First-principles data

When interstitial O in amorphous InGaZnO4 (cooling rate of 270 × 10¹² K/s) (at a site where it rests at charge 0 as a peroxide ion, with O bonded to Ga at 1.84 Å, Zn at 2.01 Å, and O bonded to In at 2.13 Å) is calculated with HSE06 (remark: a learned potential made the glass; not checked against measurements, and a related check on crystals missed; a single hole may be bound too weakly; one site in one model; a lower form of another sort isn't counted), the defect correlation energy U_eff is -0.57 eV.

We ran HSE06 on N on O's site in amorphous In-Ga oxide (In:Ga = 1:2) (at an O site originally bonded to Ga at 1.90 Å, Ga at 1.90 Å, Ga at 1.97 Å, In at 2.54 Å) (remark: a learned potential made the glass; not checked against measurements, and a related check on crystals missed; a single hole may be bound too weakly; one site in one model) and found that its defect correlation energy U_eff is -0.86 eV.